Simulation summary

Formula; Space group; System; Theory; Remark; Result
orthorhombic Y3ScO6; No. 36; v_O center, 8b site (0.16, 0.01, 0.27); HSE06; -; "transition level above valence band (+2/+1) 3.55 eV; transition level below conduction band (+2/+1) 1.85 eV; transition level above valence band (+1/0) 4.26 eV; transition level below conduction band (+1/0) 1.13 eV; transition level above valence band (0/-1) 4.97 eV; transition level below conduction band (0/-1) 0.43 eV"
α-quartz SiO2; No. 154; C_O-Ga_Si complex; r2SCAN; "C_O–Ga_Si(-3) may not be converged; C_O–Ga_Si can rearrange into a lower defect"; transition level above valence band (-2/-3) 5.55 eV